Computed values

FeBe5 in P-3m1
functional: r²SCAN
density: 3.31 g/cm³
energy above competing phases: 30 meV/atom
cohesive energy: 4.03 eV/atom
states at Fermi level: 0.24 per eV per atom
measured: FeBe5 (phase not stated): density 3.289 g/cm³ (X-ray density)

CoAsS in Pmn21
functional: r²SCAN
density: 6.25 g/cm³
energy above competing phases: -65 meV/atom
cohesive energy: 4.00 eV/atom
measured: CoAsS (cobaltite, Pca21): density 6.33 g/cm³ (from specific gravity)